Computed values

compound	method	remark	result
scission of surface-bound IrH(CO) into surface-bound IrH and CO on Ir(111)	harmonic transition-state theory on RPBE//rev-vdW-DF2	-	log₁₀ of the forward rate constant k_f (s⁻¹) at 200 °C 7.1; log₁₀ of the forward rate constant k_f (s⁻¹) at 300 °C 8.1; log₁₀ of the forward rate constant k_f (s⁻¹) at 400 °C 8.7; log10(k_rev/s⁻¹) at 300 °C, per site at unit coverages 10.2
the reaction Si2H6* → 2 SiH3* on Si-terminated NbSi2(10-12)	harmonic transition-state theory on r2SCAN+rVV10//rev-vdW-DF2	the same calculation in rev-vdW-DF2 missed its lab check on barriers; it probably has a faster way to split; the saddle is mainly another motion than the bond's breaking	log₁₀ of the forward rate constant k_f (s⁻¹) at 200 °C 10.1; log₁₀ of the forward rate constant k_f (s⁻¹) at 300 °C 10.5; log₁₀ of the forward rate constant k_f (s⁻¹) at 400 °C 10.8; log10(k_rev/s⁻¹) at 300 °C, per site at unit coverages 2.2; log10 of the reactive sticking coefficient at 300 °C 0.0